| Crystal | System | Method | Remark | Result |
|---|---|---|---|---|
| [Mn(C3H4N2)2(H2O)4]2+ (solvent: water) | octahedral, sextet, ligand bound by 2 ring N, protonated at ring N ×2; ligand, in any protonation state: imidazole | ωB97M-V/SMD//B3LYP-D4 with no outer waters | - | intrinsic atomic orbital charge on Mn 1.44 e; mean intrinsic atomic orbital charge per imidazole ligand 0.12 e; mean intrinsic atomic orbital charge per water ligand 0.08 e; intrinsic atomic orbital charge on the most positive H 0.431 e; spin population on Mn 4.80 |
| Si-rich a-SiN:H with 13 at.% H (Si52N56H16 model) | reaction Si-H + HCl → Si-Cl + H2 of one molecule with one Si-H bond, for a single site chosen for its low-energy transition state, bond length 1.48 Å, the Si under attack bound to 1 H and 3 N and the departing H to 1 Si | r2SCAN+rVV10 | this method missed its lab check on reaction energies; the glass is a bond-switching model | reaction energy (from the free gas and the empty glass, with the by-product removed to the gas, negative if favourable) -0.83 eV |